Simulation summary

Task: estimate the DFT-PBEsol result for Mn2SSe (R-3m).
Answer: calculated direct band gap 0.535 eV

Task: estimate the WC result for SrS₂ (strontium disulfide) (I4/mmm, No. 139).
Answer: calculated direct band gap 1.487 eV